Calculated properties

[r²SCAN+U shifted to the HSE06 gap] K2Fe2O(BO3)2 (No. 150): ordinary refractive index at 589 nm = 1.71, refractive index for 589 nm light polarised parallel to the c-axis = 1.73
[r²SCAN+rVV10 shifted to the HSE06 gap] Rb4MgCl6 (No. 167): ordinary refractive index at 589 nm = 1.61, refractive index for 589 nm light polarised parallel to the c-axis = 1.62
[r²SCAN shifted to the HSE06 gap] magnesium thiogallate (MgGa2S4) (No. 121): ordinary refractive index at 589 nm = 2.31, refractive index for 589 nm light polarised parallel to the c-axis = 2.29
[r²SCAN+U shifted to the HSE06 gap] Li4FeNbTe2O12 (No. 1): index of refraction along a at a wavelength of 589 nm = 2.12, n (λ = 589 nm, E at 36° to c) = 2.12, refractive index at 589 nm for light polarized at 32° to b = 2.16
[r²SCAN+rVV10 shifted to the HSE06 gap] ordered K0.5Li0.5ZnCl3 (No. 15): refractive index nb at 589 nm = 1.66, refractive index at 589 nm for light polarized at 6° to a = 1.66, RI at 589 nm (close to the ab-plane normal) = 1.68
[r²SCAN+rVV10 shifted to the HSE06 gap] KNaZnCl4 (No. 11): refractive index nb at 589 nm = 1.65, n (λ = 589 nm, E at 17° to c) = 1.66, refractive index at 589 nm for light polarized at 34° to a = 1.66
[r²SCAN+U shifted to the HSE06 gap] Na4Sc3CrO8 (No. 166): ordinary refractive index at 589 nm = 1.92, refractive index for 589 nm light polarised parallel to the c-axis = 1.80
[r²SCAN+rVV10 shifted to the HSE06 gap] C12H10Br2Se2 (No. 4): n (λ = 589 nm, E at 4° to c) = 2.08, refractive index nb at 589 nm = 2.38, RI at 589 nm (almost normal to the bc plane) = 2.44
[r²SCAN+rVV10 shifted to the HSE06 gap] AuSeBr (Pnma): index of refraction along a at a wavelength of 589 nm = 4.59, refractive index nb at 589 nm = 4.81, refractive index for 589 nm light polarised parallel to the c-axis = 4.42
[r²SCAN+rVV10 shifted to the HSE06 gap] Na3Tl2I5 (No. 166): ordinary refractive index at 589 nm = 2.15, refractive index for 589 nm light polarised parallel to the c-axis = 2.24
[r²SCAN+rVV10 shifted to the HSE06 gap] C10H4Fe2O7S (P-1): refractive index at 589 nm for light polarized at 25° to a = 1.90, refractive index at 589 nm for light polarized at 9° to b = 1.99, n (λ = 589 nm, E at 17° to c) = 2.09
[r²SCAN shifted to the HSE06 gap] CaRh2P2 (No. 154): ordinary refractive index at 589 nm = 4.42, refractive index for 589 nm light polarised parallel to the c-axis = 2.85
[r²SCAN+rVV10 shifted to the HSE06 gap] Cs2SeI2Br4 (I4/mmm): ordinary refractive index at 589 nm = 2.65, refractive index for 589 nm light polarised parallel to the c-axis = 0.59
[r²SCAN+U shifted to the HSE06 gap] wadsleyite-type cobalt orthosilicate: index of refraction along a at a wavelength of 589 nm = 1.93, refractive index nb at 589 nm = 1.92, refractive index for 589 nm light polarised parallel to the c-axis = 1.90 [experiment: refractive index = 1.95 (beta (modified spinel), at 589 nm, greatest principal value), refractive index = 1.93 (beta (modified spinel), at 589 nm, middle principal value)]
[r²SCAN shifted to the HSE06 gap] Rb4IrO4 (No. 87): ordinary refractive index at 589 nm = 2.06, refractive index for 589 nm light polarised parallel to the c-axis = 1.78
[r²SCAN shifted to the HSE06 gap] TlBiF6 (No. 163): ordinary refractive index at 589 nm = 1.70, refractive index for 589 nm light polarised parallel to the c-axis = 1.76
[r²SCAN shifted to the HSE06 gap] Na2(H2SeO3)(SeO4)·H2O (No. 36): index of refraction along a at a wavelength of 589 nm = 1.66, refractive index nb at 589 nm = 1.68, refractive index for 589 nm light polarised parallel to the c-axis = 1.63
[r²SCAN+rVV10 shifted to the HSE06 gap] BaWS4 (No. 14): refractive index nb at 589 nm = 2.65, n (λ = 589 nm, E at 5° to c) = 2.73, RI at 589 nm (almost normal to the bc plane) = 2.86
[r²SCAN+rVV10 shifted to the HSE06 gap] CuAl2Se3I (No. 8): refractive index nb at 589 nm = 2.48, refractive index at 589 nm for light polarized at 4° to a = 2.51, RI at 589 nm (close to the ab-plane normal) = 2.55
[r²SCAN shifted to the HSE06 gap] FrGdO2 (No. 194): ordinary refractive index at 589 nm = 2.07, refractive index for 589 nm light polarised parallel to the c-axis = 2.00
[r²SCAN+U+rVV10 shifted to the HSE06 gap] TlBiMnCl6 (P-31c): ordinary refractive index at 589 nm = 2.03, refractive index for 589 nm light polarised parallel to the c-axis = 1.99
[r²SCAN shifted to the HSE06 gap] LiSrTa2O6F (No. 74): index of refraction along a at a wavelength of 589 nm = 1.97, refractive index nb at 589 nm = 2.03, refractive index for 589 nm light polarised parallel to the c-axis = 2.00
[r²SCAN+rVV10 shifted to the HSE06 gap] AgGa2AsSe2 (No. 119): ordinary refractive index at 589 nm = 3.07, refractive index for 589 nm light polarised parallel to the c-axis = 3.29
[r²SCAN+rVV10 shifted to the HSE06 gap] Li2YCl5 (Cmcm): index of refraction along a at a wavelength of 589 nm = 1.69, refractive index nb at 589 nm = 1.71, refractive index for 589 nm light polarised parallel to the c-axis = 1.74
[r²SCAN shifted to the HSE06 gap] AgBS4O14 (P21/c): refractive index nb at 589 nm = 1.56, refractive index at 589 nm for light polarized at 14° to a = 1.56, n (λ = 589 nm, E at 34° to c) = 1.58
[r²SCAN shifted to the HSE06 gap] SrScCmO4 (Cmc21): index of refraction along a at a wavelength of 589 nm = 2.03, refractive index nb at 589 nm = 2.09, refractive index for 589 nm light polarised parallel to the c-axis = 2.07
[r²SCAN+U shifted to the HSE06 gap] Ba4Mn3O7(BO3) (Amm2): index of refraction along a at a wavelength of 589 nm = 2.19, refractive index nb at 589 nm = 2.13, refractive index for 589 nm light polarised parallel to the c-axis = 2.15
[r²SCAN+rVV10 shifted to the HSE06 gap] K2Au2USe4 (No. 12): RI at 589 nm (close to the ab-plane normal) = 2.72, refractive index nb at 589 nm = 3.07, refractive index at 589 nm for light polarized at 6° to a = 3.29
[r²SCAN shifted to the HSE06 gap] BaAg2CrS4 (No. 23): index of refraction along a at a wavelength of 589 nm = 2.86, refractive index nb at 589 nm = 2.61, refractive index for 589 nm light polarised parallel to the c-axis = 2.68
[r²SCAN+rVV10 shifted to the HSE06 gap] C6H8N2 (No. 14): refractive index nb at 589 nm = 1.71, refractive index at 589 nm for light polarized at 6° to a = 1.72, RI at 589 nm (close to the ab-plane normal) = 1.84
[r²SCAN+U shifted to the HSE06 gap] Ca2MnTaO6 (No. 2): refractive index at 589 nm for light polarized at 43° to a = 2.06, refractive index at 589 nm for light polarized at 44° to b = 2.16, n (λ = 589 nm, E at 16° to c) = 2.18
[r²SCAN+U shifted to the HSE06 gap] Ti2Sn(PO4)3 (No. 167): ordinary refractive index at 589 nm = 1.96, refractive index for 589 nm light polarised parallel to the c-axis = 1.73